Calculated properties

- Ca$_2$ZrSnPN$_3$ [Pm, No. 6]: hybrid DFT (HSE06) (remark: doubtful) calculated bandgap 0.27 eV
- MoPt$_2$Se$_4$Te$_2$ [Cm, No. 8]: hybrid DFT (HSE06) calculated bandgap 0.00 eV